Calculated properties

- gas-phase ion-pair formation e⁻ + Ni(CO)(N2) → Ni(N2)⁻ (as loosely held pieces) + CO⁺ + e⁻: CCSD(T)//ωB97X-D3(BJ) (remark: not checked against measurements; some of this molecule's thresholds have a large triples correction) thermochemical threshold at 0 K 15.96 eV
- AlHF + H⁺ + 2e⁻ channel in the electron ionization of gas-phase AlH<sub>2</sub>F: B2GP-PLYP-D3(BJ)//ωB97X-D3(BJ) (remark: not checked against measurements) thermochemical threshold at 0 K 17.08 eV
- the gas-phase dissociative ionization e⁻ + CF3OCF=CF2 → CF3O + C2F3⁺ + 2 e⁻, parent molecule: perfluoro(methyl vinyl ether): CCSD(T)//ωB97X-D3(BJ) (remark: a ground state's spin is unsure) thermochemical threshold at 0 K 14.91 eV
- the gas-phase dissociative electron attachment e⁻ + BCl(NMe2) → B(NMe2) + Cl⁻: B2GP-PLYP-D3(BJ)//ωB97X-D3(BJ) (remark: not checked against measurements) thermochemical threshold at 0 K 0.28 eV
- the gas-phase dissociative electron attachment e⁻ + Bi(vinyl)2 → Bi(vinyl)⁻ + C2H3: B2GP-PLYP-D3(BJ)//ωB97X-D3(BJ) (remark: not checked against measurements) thermochemical threshold at 0 K 1.06 eV
- gas-phase DEA reaction HCOOH + e⁻ → O<sub>2</sub>CH + H⁻, parent molecule: formic acid: r²SCAN-D4//ωB97X-D3(BJ) (remark: not checked against measurements) thermochemical threshold at 0 K 3.71 eV
- gas-phase ion-pair dissociation e⁻ + Si<sub>2</sub>H<sub>4</sub> → Si<sub>2</sub>H<sub>3</sub>⁺ + H⁻ + e⁻, parent molecule: disilene: r²SCAN-D4//ωB97X-D3(BJ) (remark: not checked against measurements) thermochemical threshold at 0 K 10.32 eV
- gas-phase dissociative electron attachment e⁻ + EtPO3H2 → CH3CH2PO2OH + H⁻, parent molecule: ethylphosphonic acid: r²SCAN-D4//ωB97X-D3(BJ) (remark: not checked against measurements) thermochemical threshold at 0 K 3.75 eV
- gas-phase ion-pair formation e⁻ + AlMeI → AlMe⁺ + I⁻ + e⁻: B2GP-PLYP-D3(BJ)//ωB97X-D3(BJ) (remark: not checked against measurements) thermochemical threshold at 0 K 6.98 eV
- gas-phase dissociative electron attachment e⁻ + ZrCl3(NHtBu) → ZrCl2(NHtBu) + Cl⁻: r²SCAN-D4//ωB97X-D3(BJ) (remark: not checked against measurements) thermochemical threshold at 0 K 1.45 eV
- gas-phase dissociative electron attachment e⁻ + InMe2(acac) → InMe(acac)⁻ + CH3, acac: acetylacetonato: PBE0-D3(BJ)//ωB97X-D3(BJ) (remark: not checked against measurements) thermochemical threshold at 0 K 1.26 eV
- WF<sub>2</sub> + F⁺ + 2e⁻ channel in the electron ionization of gas-phase WF<sub>3</sub>: ωB97M-V//ωB97X-D3(BJ) (remark: not checked against measurements; a ground state's spin is unsure) thermochemical threshold at 0 K 22.54 eV
- gas-phase dissociative electron attachment e⁻ + SnMe2(OMe)2 → SnMe(OMe)2 + CH3⁻: r²SCAN-D4//ωB97X-D3(BJ) (remark: not checked against measurements) thermochemical threshold at 0 K 2.68 eV
- gas-phase EI fragmentation CCl<sub>2</sub>I + e⁻ → [CClI]⁺ + Cl + 2e⁻: ωB97M-V//ωB97X-D3(BJ) (remark: not checked against measurements) thermochemical threshold at 0 K 11.63 eV
- gas-phase DEA reaction GeClBr<sub>3</sub> + e⁻ → GeClBr<sub>2</sub> + Br⁻: r²SCAN-D4//ωB97X-D3(BJ) (remark: not checked against measurements) thermochemical threshold at 0 K -0.30 eV
- gas-phase dissociative electron attachment e⁻ + Sn(OMe)3 → Sn(OMe)2 + OCH3⁻: PBE0-D3(BJ)//ωB97X-D3(BJ) (remark: not checked against measurements) thermochemical threshold at 0 K -0.25 eV